DFT results

formula, symmetry, case, functional, remark, result, measured
zinc-blende ZnO, -, "Te atom occupying an O lattice site (Te_O), on 1 of 16 sublattice sites", HSE, -, calculated largest spacing between adjacent energy levels near the Fermi level 1.613 eV; calculated highest occupied to lowest unoccupied eigenvalue gap 1.613 eV, "undoped ZnO (zinc blende, F-43m): band gap = 3.27 eV"
ScAgV₂O₇, "C2, #5", "neutral O-site vacancy (v_O) (site 3 of 4), periodic cell with 33 atoms", r²SCAN, -, net spin magnetic moment per cell 2 μ_B; maximum local spin moment 0.759 μ_B, -
TaRuRhGe, I-4m2, "(100) surface, 6.0 Å film", r2SCAN+D3(BJ), -, vacuum work function 4.5 eV, -
Hf₂ZrTiTe₈, "C2/m, #12", "2D form, 2L", N12, -, vacuum work function 4.6 eV, -
CaLaSe₂, "P4/mmm, #123", -, HSE, -, B_0 63 GPa, -
Ba₃LaAg₄, "P4/mmm, #123", "neutral Ba-on-La antisite defect (Ba_La), periodic cell with 32 atoms", vdW-DF-cx, -, electronic density of states near the Fermi level (within about 0.4 eV) 0.831 states/eV per atom, -
MnAuZn2, I-4m2, "(100) surface, 8.0 Å film", vdW-DF2, -, calculated electronic band gap 0.0 eV, -
CsSnS₃, "P-1, #2", "(110) surface plane, film 14.4 angstroms in thickness", HISS, -, electron affinity 2.8 eV, -
RhCu₂Zn₅, "C2/m, #12", "neutral Zn-on-Rh antisite defect (Zn_Rh), periodic cell with 32 atoms", HSE, -, electronic density of states near the Fermi level (within about 0.4 eV) 0.234 states/eV per atom, -
BaMgZn₂Al₂, "P-3m1, #164", "Ga atom occupying a Zn lattice site (Ga_Zn), on 1 of 8 sublattice sites", GGA-PBEsol, -, electronic density of states near the Fermi level (within about 0.4 eV) 0.465 states/eV per atom, -
ScZrAl, "I4mm, #107", "(110) surface plane, film 11.1 angstroms in thickness", HSE, -, electronic density of states near the Fermi level (within about 0.2 eV) 0.712 states/eV per atom, -
CsRb₂Au₃As₂, "R-3m, #166", -, GGA-PBEsol, -, directionally averaged hole effective mass (harmonic mean) 0.566 m_0; G_H 9.99 GPa; E_VRH 26.19 GPa; C11 33.71 GPa; C12 11.66 GPa; C13 18.73 GPa, -
Mg₁₄CrGa, "P-6m2, #187", "neutral Mg-site vacancy (V_Mg) (next to 12 Mg), 32-atom supercell, referenced to the pure elements", HSE, doubtful: it includes the strain energy of another functional's geometry, ΔE_f 0.8 eV, -
In₂Al₃P₂As₃, "Imm2, #44", "neutral As-on-P antisite defect (As_P) (next to 4 Al), 30-atom supercell, referenced to the pure elements", LDA, doubtful: it includes the strain energy of another functional's geometry, ΔE_f 0.1 eV, -
MoZnInF6, P312, -, HSE, -, cell volume per atom 18 Å^3/atom, -
SiC, Cm, "P substituting for Si (site 7 of 7), 7.14% P", r²SCAN, -, lattice parameter a 23.43 Å; length of lattice vector b 2.975 Å; unit-cell edge length c 4.287 Å; ⟨d⟩ from the doped site to its 4 NNs 1.786 Å; change in average atomic volume -0.456 %, -
Mn2ZnC, R-3m, "(11-20) surface, 4.2 Å film", HISS, doubtful, vacuum work function 3.7 eV, -
LaOH, "F-43m, #216", "P atom occupying an O lattice site (P_O), on 1 of 8 sublattice sites", r²SCAN, -, net spin magnetic moment per cell 1 μ_B; maximum local spin moment 0.472 μ_B, -
Sc₂Pt₂Ga, -, "thin film exposing the (100) face, ~8 Å thick, indexed on the ordered crystal's axes, outermost Ga replaced by Sn", GGA-PBEsol, -, vacuum work function 4.3 eV, -
MoRu₃Ni₄, "Cm, #8", "neutral B in an interstitial position (Bᵢ), periodic cell with 24 atoms", r²SCAN, "doubtful: the average over energy may be far from the value at the Fermi level itself, and can even change the other way", electronic density of states near the Fermi level (within about 0.4 eV) 1.157 states/eV per atom, -
CaZn₃Ga, "I4mm, #107", -, HSE, -, calculated electronic band gap 0.0 eV, -
Sr₃Pd₆Sn₃AsP₂, "Fmm2, #42", -, GGA-PBEsol, -, electronic density of states near the Fermi level (within about 0.4 eV) 0.448 states/eV per atom; mixing energy relative to SrPd₂SnP and SrPd₂SnAs in the I4mm structure -5.082 meV/atom, -
Mo5WIr4Ni2, Cm, -, r²SCAN, -, density 15.00 g cm⁻³; average nearest-neighbor distance 2.678 Å; lattice parameter a 26.67 Å; length of lattice vector b 2.745 Å; unit-cell edge length c 4.764 Å; cell angle beta (conventional cell) 100.3 °, -
TiNbC₂, "P4/mmm, #123", "(110) surface plane, film 8.8 angstroms in thickness", optB88-vdW, -, vacuum work function 4.2 eV, -